First-principles data

compound; case; method; remark; change in adsorption energy from the clean surface (positive if weaker) [eV]
HCHO adsorbed on Ru(0001) precovered with 1.3 dmbd per nm²; 1.59 nm² cell, dmbd: 2,3-dimethylbutadiene; optB88-vdW//rev-vdW-DF2; "the same calculation in rev-vdW-DF2 missed its lab check on clean surfaces; the clean surface's cell may differ in width"; -0.10